Sn2VHfO8 (Immm, no. 71) was studied in PBEsol+SOC (remark: doubtful: it includes the strain energy of another functional's geometry), where its mixing energy relative to VSnO4 and HfSnO4 in the Cmmm structure equals 20.23 meV atom⁻¹.